First-principles data

1. rhombohedral KF$_3$ in R$\bar{3}$m: PBEsol calculated VBM–CBM gap 2.2 eV
2. tetragonal V$_2$In in I4/mmm: N12 calculated VBM–CBM gap 0.0 eV
3. NbRu2Al in Fm-3m, +1.5% uniaxial strain along [111]: r2SCAN calculated VBM–CBM gap 0.0 eV
4. tetragonal ScPtLi$_2$ in P4/mmm, at a pressure of 10 GPa: HSE06 calculated VBM–CBM gap 0.0 eV